DFT results

Q: What does r2SCAN+U give for Cr2F5O [C2]?
A: The crystallographic density Dx is 3.96 g/cm³ and the energy above the convex hull of competing phases is 56 meV per atom.

Q: What does r²SCAN give for Na4Se4Ti [P-42_1c]?
A: The crystallographic density Dx is 3.23 g/cm³, the energy above the convex hull of competing phases is 14 meV per atom and the atomization energy per atom is 3.46 eV atom⁻¹.

Q: What does r2SCAN+rVV10 give for K2Pb2Se3 [C2/c]?
A: The crystallographic density Dx is 5.02 g/cm³, the energy above the convex hull of competing phases is 17 meV per atom and the atomization energy per atom is 3.23 eV atom⁻¹.

Q: What does r²SCAN give for FeGa2Se4 [I-42m]?
A: The crystallographic density Dx is 4.99 g/cm³, the energy above the convex hull of competing phases is 5 meV per atom and the atomization energy per atom is 3.54 eV atom⁻¹.

Task: estimate the r²SCAN result for InLu2Pt2 [P4/mbm].
Answer: crystallographic density Dx 13.64 g/cm³, energy above the convex hull of competing phases 26 meV per atom, atomization energy per atom 5.66 eV atom⁻¹ and total density of states (TDOS) at EF 0.52 per eV per atom

Q: What does r²SCAN give for CuAlSi2N4 [I-4]?
A: The crystallographic density Dx is 4.29 g/cm³, the energy above the convex hull of competing phases is 86 meV per atom and the atomization energy per atom is 5.57 eV atom⁻¹.

Task: estimate the r²SCAN result for rhombohedral KNbO3 [R3m].
Answer: crystallographic density Dx 4.59 g/cm³ and atomization energy per atom 5.94 eV atom⁻¹
When KNbO3 (Amm2) is measured, the density is 4630 kg/m³ (single crystal).

Task: estimate the r2SCAN+rVV10 result for Cs2GeI4 [Fmm2].
Answer: crystallographic density Dx 4.35 g/cm³, energy above the convex hull of competing phases 14 meV per atom and atomization energy per atom 2.80 eV atom⁻¹

Q: What does r²SCAN give for Hf2Ni9Be8 [R-3m]?
A: The crystallographic density Dx is 7.97 g/cm³, the energy above the convex hull of competing phases is 124 meV per atom, the atomization energy per atom is 4.81 eV atom⁻¹ and the total density of states (TDOS) at EF is 0.45 per eV per atom.

Task: estimate the r²SCAN result for H3O3Pb [R3].
Answer: crystallographic density Dx 5.56 g/cm³, energy above the convex hull of competing phases 39 meV per atom and atomization energy per atom 3.65 eV atom⁻¹

Task: estimate the r²SCAN result for Co5InGa4 [R-3m].
Answer: crystallographic density Dx 9.23 g/cm³, energy above the convex hull of competing phases 86 meV per atom, atomization energy per atom 3.81 eV atom⁻¹ and total density of states (TDOS) at EF 0.34 per eV per atom

Task: estimate the r2SCAN+U result for F8NiV [P-1].
Answer: crystallographic density Dx 3.15 g/cm³ and energy above the convex hull of competing phases 13 meV per atom

Task: estimate the PBE result for Cs2Na2Te [P6_3/mmc].
Answer: crystallographic density Dx 2.54 g/cm³, energy above the convex hull of competing phases 92 meV per atom, atomization energy per atom 1.74 eV atom⁻¹ and total density of states (TDOS) at EF 0.32 per eV per atom

Task: estimate the r2SCAN+U result for double perovskite Ca2CrO6Sb.
Answer: crystallographic density Dx 5.07 g/cm³

Task: estimate the r²SCAN result for La2NaO6Ta [P2_1/c].
Answer: crystallographic density Dx 6.91 g/cm³, energy above the convex hull of competing phases -6 meV per atom and atomization energy per atom 6.75 eV atom⁻¹

Task: estimate the r²SCAN result for Nb4CoP [P4/mcc].
Answer: crystallographic density Dx 8.18 g/cm³, atomization energy per atom 6.09 eV atom⁻¹ and total density of states (TDOS) at EF 0.762 per eV per atom
Experiment gives it a density of 8.2 g/cm³ (Nb4CoSi type, X-ray density, X-ray diffraction).